crystal; space group; case; method; remark; result
Li2ScTe4Y; P2/m; -; DFT-LDA; -; K_0 43 GPa
Ag6AlCo; P4/mmm; (001) plane strained biaxially by +2.25%; DFT (PBEsol); -; "unit-cell parameter a 4.074 Å; lattice parameter c 7.630 Å; theoretical density 9.612 g cm⁻³; mean distance to the closest neighbouring atom 2.779 Å; shortest center-to-vertex distance in the Al coordination polyhedron 2.815 Å; first-shell Al bond distance (max.) 2.881 Å"
cesium lead bromide (CsPbBr3); R-3c; -; HSE06 hybrid DFT; -; enthalpy of formation -1.46 eV atom⁻¹
NbS2Se4W2; P3m1; -; r2SCAN+D3(BJ); -; mean atomic volume 20.6 A^3/atom
S4SnSr3; Pm-3m; -; r2SCAN meta-GGA; -; "m_h* (harmonic average over directions) 0.071 m_0; isotropic shear modulus μ (Hill approximation) 32.43 GPa; Young's modulus E in the Hill approximation 81.17 GPa; elastic constant C11 125.0 GPa; elastic constant C12 19.11 GPa"
Al4As5In2Sb; P3m1; lattice fixed to that of In2Al4P5Sb; r2SCAN meta-GGA; -; m_h* (harmonic average over directions) 0.268 m_0
TiReS4; P-3m1; -; r2SCAN meta-GGA; -; "density of states within about 0.4 eV of the Fermi energy 0.576 states/eV per atom; maximum local spin moment 0.008 μ_B"
YFeCd5; P4/mmm; -; MACE-MPA-0 (machine-learned potential); not the ground state; Debye temperature (elastic) 218.7 K
LiZrPtIn; P4/nmm; -; MACE-MPA-0 (machine-learned potential); -; K_0 91 GPa
MoSe6W; P3m1; -; PET-OMAD-S (machine-learned potential); -; mean atomic volume 29.9 A^3/atom
Al2GaN3; Imm2; -; r2SCAN meta-GGA; -; median energy of optical excitations 8.908 eV
La3N3Ni2P2; I4/mmm; -; vdW-DF2; doubtful: it includes the strain energy of another functional's geometry; enthalpy of formation -1.24 eV atom⁻¹
MgLaPd2; R-3m; -; DFT (PBEsol); -; mean atomic volume 21.1 A^3/atom
Ag4Cd2SSeSi2Te6; P1; -; r2SCAN meta-GGA; -; enthalpy of formation -0.28 eV atom⁻¹
HgBe4SSe4; R3m; -; DD-r2SCANH; -; calculated E_g 1.80 eV
BaSr2O3; C2/m; -; r2SCAN+D4; doubtful; CBM effective mass 0.52 m_0
GaNb3RhV3; R3; -; r2SCAN meta-GGA; -; "theoretical density 8.200 g cm⁻³; mean distance to the closest neighbouring atom 2.521 Å; unit-cell parameter a 7.018 Å; lattice parameter c 8.607 Å; mean distance d_avg of the 14 nearest atoms from the Nb site 2.892 Å"
C3Ta2Zr2; C2/m; [001]–[010] shear strain: +4.5%; r2SCAN meta-GGA; -; "density of states within about 0.2 eV of the Fermi energy 0.283 states/eV per atom; energy relative to the unstrained structure 14.33 meV atom⁻¹; shear stress σ_s 7.425 GPa"
Hf3S8Ti; -; two-dimensional crystal; GW (G0W0 from PBE); -; calculated E_g 2.33 eV
V6Cr5Al; Immm; -; SOGGA; -; calculated E_g 0.00 eV
Cu2Se4Sr; I41/a; -; MACE-MPA-0 (machine-learned potential); -; "elastic constant C44 10.49 GPa; Poisson's ratio from the Hill-averaged bulk and shear moduli 0.368; longitudinal acoustic velocity (polycrystalline average) 3.453 km s⁻¹; speed of sound (shear waves, polycrystal) 1.579 km s⁻¹; Debye temperature (elastic) 181.1 K"
F4Sb; P1; -; vdW-DF-C09; -; CBM effective mass 0.94 m_0
B2PbSnTi4; P2/m; -; DFT-LDA; -; density of states within about 0.2 eV of the Fermi energy 0.341 states/eV per atom
Bi2CN2O2; P63/mmc; -; MACE-MPA-0 (machine-learned potential); -; "elastic constant C44 18.72 GPa; Poisson's ratio from the Hill-averaged bulk and shear moduli 0.388; longitudinal acoustic velocity (polycrystalline average) 4.442 km s⁻¹; speed of sound (shear waves, polycrystal) 1.903 km s⁻¹; Debye temperature (elastic) 254.7 K"
BIn3P2Sb2; Pm; -; SevenNet-l3i5 (machine-learned potential); -; frequency of the lowest Γ-point optical mode (negative values denote imaginary frequencies) 10.59 1/cm
CaO2Sr; R-3m; (0001) plane strained biaxially by +2%; PET-OMat-S+D3(BJ) (machine-learned potential); -; "energy relative to the unstrained structure 7.507 meV atom⁻¹; mean in-plane stress (negative in compression) 3.814 GPa"
Hf3Zr2N4; C2/m; +2.4% biaxial strain in the (001) plane; r2SCAN meta-GGA; -; "density of states within about 0.2 eV of the Fermi energy 0.407 states/eV per atom; energy relative to the unstrained structure 19.24 meV atom⁻¹; mean in-plane stress (negative in compression) 9.457 GPa"
Ga2InP2Sb; Imm2; (010) plane strained biaxially by +0.5%; r2SCAN meta-GGA; -; mean atomic volume 24.7 A^3/atom
Ca2MnO3; Immm; -; WC; -; maximum local spin moment 4.502 μ_B
Hf4In5Pt2; P2/m; (001) plane strained biaxially by -0.75%; r2SCAN meta-GGA; -; "first-shell In bond distance (max.) 3.375 Å; out-of-plane strain normal to (001) 0.630 %"
Pt3SnTe8; P-3m1; -; r2SCAN+D3(BJ); -; density of states within about 0.4 eV of the Fermi energy 0.358 states/eV per atom
phosphorus (P); Pa-3; 1.5 GPa; rev-vdW-DF2; doubtful; density of states within about 0.4 eV of the Fermi energy 0.395 states/eV per atom